Calculated properties

surface reaction ScI3(ads) → ScI2(ads) + I(ads) on Al/Sc-terminated Al3Sc(111) initially covered with CH3CH(CH2)CH3 at 3.4 per nm², in-plane cell area 1.16 nm²
functional: harmonic transition-state theory on optB88-vdW//rev-vdW-DF2
remark: the same calculation in rev-vdW-DF2 missed its lab check on clean surfaces' barriers; the barrier may be too high, as the path starts above the reactants' lowest state; the saddle has no imaginary mode on a rigid slab; the layer rearranges into a higher form than its reference, and a lower one may exist; any barrier to entering the layer is left out; may be too fast, as any rise to the separated fragments isn't counted
log10 of the reaction probability per collision from the gas (300 °C, if the layer doesn't block it): -0.2

bare molybdenum (110) substrate, band of the rock of CH3 bonded to Ga and Mo (the lower in wavenumber of 2 such; one mode per cell) at the reacting site after the step GaMe3 → GaMe2* + Me*, in-plane cell area of 1.1 nm²
functional: rev-vdW-DF2
remark: not checked against measurements; the product may have lower forms
infrared intensity (per cell, field normal to the surface): 2.3 km/mol